Formula, Space group, Functional, Density [g/cm3], Decomposition energy (negative if stable) [meV atom⁻¹], Cohesion energy [eV atom⁻¹], Fermi-level density of states [per eV per atom]
FeGaRu2, Fm-3m, r²SCAN, 10.32, -43, 5.25, 0.65